BaCu2O3 (Cmmm), neutral native Cu interstitial, 36-atom cell, from the pure elements by HSE06 (remark: doubtful: it includes the strain energy of another functional's geometry) → ΔE_f 0.9 eV
Ba2CuGeSi2 (Fmmm), neutral Cu vacancy, 24-atom cell, from the pure elements by PET-OMAD-S (machine-learned potential) → ΔE_f 0.9 eV
Cd3InAlO6 (R3m), neutral vacant O site (site 3 of 6), 33-atom cell, from the pure elements by PBEsol → ΔE_f 2.4 eV
K2NaGaI4 (P2/m), neutral Ga-on-I antisite (next to 2 Ga, 3 K and 1 Na), 32-atom cell, from the pure elements by SCAN (remark: doubtful: it includes the strain energy of another functional's geometry) → ΔE_f 4.5 eV
CuMnSeTe (Cm), neutral Cu-on-Mn antisite, 32-atom cell, from the pure elements by PBEsol → ΔE_f 0.2 eV
RbTlS (C2/m), neutral vacant Tl site, 36-atom cell, from the pure elements by PBEsol (remark: doubtful: it relaxed to a cell whose proportions differ from the given one's by over 8%) → ΔE_f 1.0 eV
V6FeIr (Pm-3), neutral N interstitial, 32-atom cell, from the pure elements by PBEsol → ΔE_f -0.3 eV
Ni7Ge4 (P-6m2), neutral Ni vacancy (site 1 of 4), 33-atom cell, Ni-rich by HSE06 (remark: doubtful: it includes the strain energy of another functional's geometry) → ΔE_f 0.2 eV
MgPb2SSe2 (P3m1), neutral vacant Mg site, 24-atom cell, from the pure elements by MS-B86bl → ΔE_f 3.5 eV
SnSi3 (P3m1), neutral Si vacancy (site 4 of 9), 36-atom cell, Si-rich by LDA (remark: doubtful: it includes the strain energy of another functional's geometry) → ΔE_f 3.5 eV
Pt5S4Se6 (P-3m1), neutral Pt vacancy (site 3 of 3), 60-atom cell, from the pure elements by rev-vdW-DF2 (remark: doubtful: it includes the strain energy of another functional's geometry) → ΔE_f 3.7 eV
NiB (Cmcm), neutral B vacancy, 24-atom cell, B-rich by r²SCAN → ΔE_f 0.2 eV
Ca3YIn12 (P4/mmm), neutral In vacancy (site 2 of 5), 32-atom cell, from the pure elements by PBEsol → ΔE_f 1.1 eV
NbMo3C2N2 (P-6m2), neutral vacant C site, 32-atom cell, from the pure elements by HSE06 (remark: doubtful: it includes the strain energy of another functional's geometry) → ΔE_f 1.8 eV
Zr5Sb3P (P63/mcm), neutral Sb-on-Zr antisite (17-fold site), 36-atom cell, from the pure elements by r²SCAN+SOC (remark: doubtful: it includes the strain energy of another functional's geometry) → ΔE_f 3.9 eV
Hf7C3 (R-3m), neutral Hf vacancy (site 1 of 4), 30-atom cell, Hf-rich by PBEsol → ΔE_f 3.0 eV
Mo2Re2S7Se (Pm), neutral S vacancy (site 1 of 7), 24-atom cell, from the pure elements by BEEF-vdW (remark: doubtful: it includes the strain energy of another functional's geometry) → ΔE_f 1.2 eV
Au3VSe4 (P-43m), neutral vacant Se site, 32-atom cell, from the pure elements by r²SCAN → ΔE_f 1.3 eV
ZrAuCu4 (F-43m), neutral Au vacancy, 24-atom cell, from the pure elements by MACE-MPA-0 (machine-learned potential) → ΔE_f 2.4 eV
Cd4ZnS4Se (Cm), neutral Se-on-Cd antisite (site 3 of 4), 30-atom cell, from the pure elements by r²SCAN → ΔE_f 3.3 eV
LaPtSi2 (Cmcm), neutral vacant La site, 32-atom cell, from the pure elements by PBEsol → ΔE_f 5.0 eV
ordered PbS0.75Se0.25 (Cmmm), neutral O interstitial, 32-atom cell, from the pure elements by LDA (remark: doubtful: it includes the strain energy of another functional's geometry) → ΔE_f -1.1 eV
La2Ag4ZnAl3 (C222), neutral vacant Al site (5-fold site), 30-atom cell, from the pure elements by PBEsol → ΔE_f 1.5 eV
Ta4NbV3C4 (P3m1), neutral native C interstitial, 48-atom cell, from the pure elements by PET-OMat-S (machine-learned potential) → ΔE_f -0.5 eV